Simulation summary

crystal, space group, functional, mean interband ε2 from 800 to 2500 nm
Hf2RhGe, P21/m, r2SCAN, 34
Y3PdIn3Si2, "P-62m, #189", r2SCAN, 20
Ti2MnCu, P4/mmm, r2SCAN, 22
Hf4AsTe5, "C2/m, #12", r²SCAN+rVV10, 12